An O atom (bonded to 2 In, 1 Ga and 1 Zn; 3.18 Å from the defect) at an O vacancy (charge 0; the missing O was bonded to 2 In and 2 Zn; nearest metals In at 1.7 Å, Zn at 1.9 Å, In at 2.1 Å, Zn at 2.1 Å and Ga at 3.4 Å) in amorphous InGaZnO4 with a low mass density of 5.24 g cm⁻³ was studied in r²SCAN (remark: such values missed their lab check; a learned potential made the glass), where its ¹⁷O quadrupole coupling C_Q (eQV_zz/h) equals -2.81 MHz and its quadrupolar asymmetry parameter η_Q equals 0.30.
An O atom (bonded to 2 Ga and 1 Zn; 3.15 Å from the defect) at an O vacancy (charge +2; the missing O was bonded to 2 In and 1 Zn; nearest metals In at 2.2 Å, In at 2.5 Å, Zn at 2.7 Å, Ga at 3.4 Å and Ga at 3.5 Å) in amorphous In-Ga-Zn oxide (In:Ga:Zn = 1:3:2) was studied in HSE06 on r²SCAN geometries (remark: such values missed their lab check; a learned potential made the glass; includes a lasting rearrangement of the glass), where its ¹⁷O quadrupole coupling C_Q (eQV_zz/h) equals -5.10 MHz.
An O atom (bonded to 1 In, 1 Ga and 2 Zn; 2.59 Å from the defect) at interstitial H (charge +1; as a hydroxyl; nearest metals Zn at 2.5 Å, Zn at 2.5 Å, Zn at 2.5 Å, In at 2.6 Å and Zn at 3.1 Å) in a-InGaZnO (In:Ga:Zn = 1:3:6) was studied in r²SCAN (remark: such values missed their lab check; a learned potential made the glass), where its ¹⁷O quadrupole coupling C_Q (eQV_zz/h) equals -3.33 MHz and its quadrupolar asymmetry parameter η_Q equals 0.55.
An O atom (bonded to 3 In and 1 Zn; 2.91 Å from the defect) at an O vacancy (charge +2; the missing O was bonded to 2 In and 1 Zn; nearest metals Zn at 2.0 Å, In at 2.3 Å, In at 2.6 Å, Ga at 3.2 Å and Zn at 3.3 Å) in a-InGaZnO (In:Ga:Zn = 3:1:2) was studied in LAK on r²SCAN geometries (remark: such values missed their lab check; a learned potential made the glass), where its ¹⁷O quadrupole coupling C_Q (eQV_zz/h) equals -1.96 MHz.